[r2SCAN shifted to the HSE06 gap] Eu3Sb5O12 (space group I-43m): n(0) = 2.17, ε∞ = 4.70, RI at 589 nm = 2.54, E_onset (direct absorption, α = 1/μm) = 2.30 eV, theoretical absorption onset relative to the band gap = 0.02 eV, E_onset (direct absorption, α = 10/μm) = 2.32 eV
[DFT (r2SCAN)] Na4ThW4O16 (space group I41/a): shear modulus μ = 18.9 GPa, Young modulus = 49.9 GPa, Poisson ratio = 0.32, crystal density = 5.62 g cm⁻³, incompressibility K = 45.6 GPa, universal anisotropy index A^U = 0.21